Simulation summary

Y₂Rh₄GaB₃C₂ (space group #38) by DFT (PBEsol) (remark: doubtful: the cell and its end members may not have kept one structure) => mixing energy relative to YRh₂B₂C and YRh₂Ga₂C in the I4/mmm structure 62.26 meV atom⁻¹